Calculated properties

- rhombohedral MgSb<sub>2</sub>Te<sub>2</sub>Se<sub>2</sub> (space group R-3m), temperature: 300, bands: hse06, carriers: electrons, doping: 19: perturbation theory (r²SCAN) electronic permittivity, as AMSET was given it 15.7
- tetragonal CuHgZnGaTe<sub>4</sub> (space group I-4), temperature: 900, bands: hse06, carriers: holes, doping: 19: perturbation theory (r²SCAN) electronic permittivity, as AMSET was given it 11.1
- trigonal Cs<sub>2</sub>PtIr<sub>2</sub>Te<sub>6</sub> (space group P-31m), temperature: 300, bands: hse06, carriers: holes, doping: 19: perturbation theory (r²SCAN) electronic permittivity, as AMSET was given it 10.8
- hexagonal boron nitride (BN) (space group P6<sub>3</sub>/mmc), temperature: 300, bands: hse06, carriers: holes, doping: 19: perturbation theory (r²SCAN) electronic permittivity, as AMSET was given it 3.7
- cubic LiNbTcBi (space group F-43m), temperature: 300, bands: hse06, carriers: holes, doping: 19: perturbation theory (r²SCAN) electronic permittivity, as AMSET was given it 29.0
- triclinic Cu<sub>2</sub>AgSnP<sub>7</sub> (space group P-1): perturbation theory (r²SCAN) electronic permittivity, as AMSET was given it 15.9
- tetragonal ordered ZnSb<sub>1.5</sub>As<sub>0.5</sub> (space group P4<sub>1</sub>), temperature: 900, bands: hse06, carriers: electrons, doping: 19: perturbation theory (r²SCAN) electronic permittivity, as AMSET was given it 13.0
- trigonal GeSiTe<sub>3</sub> (space group P-3), temperature: 600, bands: hse06, carriers: electrons, doping: 19: perturbation theory (r²SCAN) electronic permittivity, as AMSET was given it 9.2
- hexagonal GST-124 (space group R-3m), temperature: 600, bands: hse06, carriers: holes, doping: 19: perturbation theory (r²SCAN) electronic permittivity, as AMSET was given it 42.5
- orthorhombic InGa<sub>18</sub>AlN<sub>20</sub> (space group Pmm2), temperature: 300, bands: hse06, carriers: holes, doping: 19: perturbation theory (r²SCAN) electronic permittivity, as AMSET was given it 5.5
- HgAsP (space group Pna21), temperature: 900, bands: hse06, carriers: electrons, doping: 19: perturbation theory (r²SCAN) electronic permittivity, as AMSET was given it 13.0
- NiAs-type magnesium telluride (space group P6<sub>3</sub>/mmc): perturbation theory (r²SCAN) electronic permittivity, as AMSET was given it 7.6
- rhombohedral Co<sub>3</sub>RhSn<sub>3</sub>Ge<sub>3</sub>Te<sub>6</sub> (space group R-3), temperature: 300, bands: hse06, carriers: electrons, doping: 19: perturbation theory (r²SCAN) electronic permittivity, as AMSET was given it 21.6
- monoclinic mercury(II) sulfide (HgS) (space group C2/c), temperature: 600, bands: hse06, carriers: electrons, doping: 19: perturbation theory (r²SCAN) electronic permittivity, as AMSET was given it 6.3
- tetragonal Ba<sub>4</sub>Bi<sub>2</sub>Te (space group I-42d), temperature: 900, bands: hse06, carriers: electrons, doping: 19: perturbation theory (r²SCAN) electronic permittivity, as AMSET was given it 9.0
- trigonal CsCu<sub>3</sub>S<sub>2</sub> (space group P-3m1), temperature: 900, bands: hse06, carriers: holes, doping: 19: perturbation theory (r²SCAN) electronic permittivity, as AMSET was given it 4.8